First-principles data

| Compound | Space group | Theory | Bulk modulus [GPa] |
|---|---|---|---|
| Ho-211 (BaHo2CuO5) | - | r2SCAN | 138 |
| Ni4PtIn | F-43m | r2SCAN | 197 |
| EuRh3B2 | P6/mmm | r2SCAN | 207 |
| Hf2AlSi3 | Amm2 | r2SCAN | 133 |